DFT results

Formula	Symmetry	Case	Theory	Electron work function [eV]
Sr2MgSn	Fm-3m	(110) slab, 11.3-Å-thick slab	DFT (LDA)	3.1
Pd8ZnIn2	C2/m	(110) slab, 7.8-Å-thick slab	hybrid DFT (HSE06)	4.4